Simulation summary

Crystal & Case & Theory & Remark & Interfacial Hf–Ir contact density (Hf in the film, Ir in the electrode) [per nm²] & Shortest Hf(film)–Ir(electrode) distance [angstrom] & Mean contact distance between the film's hafnium and the electrode's iridium atoms [angstrom] \\
\hline
Ir(111)/Pca2_1-Hf$_{0.5}$Zr$_{0.5}$O$_{2}$(111)/Ir(111) junction in short circuit & 6 cation planes thick, ordered alloy, fcc Ir strained to fit the film, abrupt single-domain model, polarization counted from cubic fluorite, with 1/2 O removed and 1/2 F added for each outermost cation at its top interface, polarized away from the top interface, at the interface that the polarization points toward & r2SCAN+rVV10 & not checked against measurements & 13.3 & 2.94 & 3.26 \\